alpha-Al2O3 (space group R-3c, no. 167), defect pair of Zn at the Al position and Ga at the Al position, charge 0, spin 1/2, about C1 symmetry, nucleus: Al with 6 O at 1.85 to 1.96 Å, 1.92 Å from the atom with the most spin | DFT-HSE06 (remark: HSE06, which gave the structure, may spread the hole too far; the isotropic part lacks core polarization) | isotropic ²⁷Al hyperfine coupling a: -14.5 MHz | axial ²⁷Al hyperfine coupling b (A∥ = a + 2b): 0.83 MHz
a-TeO2, reaction Te-O + NH3 → Te-NH2 + H-O of one molecule with one Te-O bond, attack on the Te of an TeO4 unit at one 1.95 Å bond chosen for a low saddle point, leaving O shared by 2 Te with a bridging angle of 134° | r²SCAN+rVV10 (remark: not checked against measurements; a learned potential made the glass) | energy of the molecule beside the bond before it reacts (relative to the free gas and the empty glass): 0.04 eV
pristine p(2×2)-reconstructed Ge(100) with buckled dimers, C atom (bonded to H and 2 C; C-C 1.38 to 1.48 Å) of intact adsorbed Pt(MeCp)Me3, θ = 0.78 nm⁻² | r²SCAN on r²SCAN+rVV10 geometries (remark: partly dissociated, with a bond stretched by over 18%; at best metastable, as a reacted form is lower) | Bader charge of C (ground state): -0.15 e
a-Ga-Zn-O (cation ratio Ga:Zn = 1:2), Zn atom (bonded to 4 O; 3.32 Å from the defect) at an O vacancy (charge +2; the missing O was bonded to 1 Ga and 3 Zn; nearest metals Zn at 2.3 Å, Zn at 2.8 Å, Zn at 3.3 Å, Zn at 3.3 Å and Zn at 3.6 Å) | LAK on r²SCAN geometries (remark: such values missed their lab check; a learned potential made the glass; includes a lasting rearrangement of the glass) | quadrupole coupling C_Q of ⁶⁷Zn: 21.9 MHz
a-In-Zn-O (cation ratio In:Zn = 1:1), O atom (bonded to 1 In and 2 Zn; to 2 In and 2 Zn without the defect; 2.90 Å from the defect) at an O vacancy (charge 0; the missing O was bonded to 1 In and 2 Zn; nearest metals In at 1.2 Å, Zn at 1.8 Å, Zn at 1.8 Å, In at 3.4 Å and Zn at 3.5 Å) | HSE06 on r²SCAN geometries (remark: such values missed their lab check; a learned potential made the glass) | quadrupole coupling C_Q of ¹⁷O: 3.81 MHz
amorphous In-Ga oxide (In:Ga = 2:1), O atom (neighbours Ga at 1.99 Å (which has 4 O), In at 2.16 Å (5 O), In at 2.20 Å (5 O), In at 2.28 Å (4 O); 3.99 Å from the defect) at an O vacancy (charge 0; the missing O was bonded to 3 In; nearest metals In at 1.7 Å, In at 2.0 Å, In at 2.2 Å, In at 3.2 Å and In at 3.3 Å) | HSE06 on r²SCAN geometries (remark: such values missed their lab check; a learned potential made the glass) | quadrupole coupling C_Q of ¹⁷O: -3.73 MHz | field-gradient asymmetry η: 0.59
surface reaction between RhCl(PF3)2* and Al(CH3)2* giving Al(CH3)2Cl* and Rh(PF3)2* on rhodium (100) | rev-vdW-DF2 | Rh-Cl distance in the transition state (breaking bond): 3.45 Å | Cl-Al distance in the transition state (forming bond): 2.68 Å | magnitude of the transition state's imaginary frequency (rigid slab): 97 cm-1 | net Bader charge on the adsorbate in the transition state: 0.41 e | zero-point correction to the forward barrier: 0.00 eV
clean monoclinic ZrO2(001) surface, Cl atom (bonded to 2 Zr of the surface) of reacted SiMe3Cl (split into C3H9Si (on O) and Cl (on Zr)), θ = 0.93 nm⁻² | r²SCAN ΔSCF on r²SCAN+rVV10 geometries (remark: not checked against measurements; the surface is metastable, as it has a lower form; other products may be lower) | core-level Cl 2p3/2 binding-energy shift (relative to Cl bonded to Si in gaseous SiMe3Cl): -1.22 eV | initial-state part of the Cl 2p3/2 shift (relative to Cl bonded to Si in gaseous SiMe3Cl): 0.42 eV | final-state (screening) part of the Cl 2p3/2 shift (relative to Cl bonded to Si in gaseous SiMe3Cl): -1.64 eV
CF3CCHC(CF3)O adsorbed on Al/Cu-terminated θ-CuAl2(101) | RPBE//rev-vdW-DF2 (remark: the same calculation in rev-vdW-DF2 missed its lab check) | formation energy (against H2O(g), CH4(g), HF(g) and H2(g)): 10.50 eV
a-Ga-Zn-O (cation ratio Ga:Zn = 1:1), O atom (bonded to 3 Ga at 1.88 to 1.97 Å), quenched structure 5, no defects | LAK on r²SCAN geometries (remark: such values missed their lab check; a learned potential made the glass) | quadrupole coupling C_Q of ¹⁷O: 5.58 MHz
2H-MoTe2 (P63/mmc) with N on 6.25% of the Te sites (1.6×10²¹ cm⁻³), bulk layered crystal, periodic array of neutral dopants, at the undoped r2SCAN+rVV10 lattice, no spin-orbit coupling | r²SCAN on r²SCAN+rVV10 geometries (remark: not checked against measurements) | theoretical mean energy of the second-lowest impurity band in the gap (above the valence band edge): 1.10 eV | theoretical bottom of the second-lowest impurity band in the gap (above the valence band edge): 0.79 eV | theoretical top of the second-lowest impurity band in the gap (above the valence band edge): 1.27 eV | filling of the second-lowest impurity band in the gap: 0.0 % | share on N of the second-lowest impurity band in the gap: 0.0 % | share on N's neighbors of the second-lowest impurity band in the gap: 77 %
a-In-Ga-O (cation ratio In:Ga = 1:1), O atom (bonded to 2 In and 1 Ga at 1.82 to 2.10 Å), quenched structure 6, no defects | r²SCAN with semicore states (remark: such values missed their lab check; a learned potential made the glass) | quadrupole coupling C_Q of ¹⁷O: 4.95 MHz
InGaZnO4 (space group P2/m, no. 10), Ir at the Ga position, Ga and Zn ordered in rows, charge 0, spin 1, about Cs symmetry, nucleus: In with 6 O at 2.15 to 2.23 Å, 3.65 Å from the atom with the most spin, mean of 2 alike | DD-PBE0 on HSE06 geometries | quadrupole coupling eQVzz/h of ¹¹⁵In: 157 MHz | net spin on the atom (in its Voronoi cell): 0.000 electrons
amorphous Ni36Al54C10, melt-quenched, atoms at rest | r²SCAN + Kubo-Greenwood on PBEsol geometries (remark: this method missed its lab check on glasses; some light atoms bonded to each other; not fully relaxed; a learned potential made the glass) | residual resistivity: 156 μΩ cm
interstitial O at the Σ3 (112)[1-10] symmetric tilt grain boundary in rock-salt TiN, one impurity atom per 0.88 nm² | DFT-PBEsol (remark: not checked against measurements) | Rice-Wang change in the work of separation per solute atom (negative if embrittling) (solute at its most stable site on either fracture surface): -2.00 eV
TaSi2 (space group P6222, no. 180), Os interstitial | optB86b-vdW on r²SCAN geometries (remark: not checked against measurements) | solution energy (against bulk Os): 3.31 eV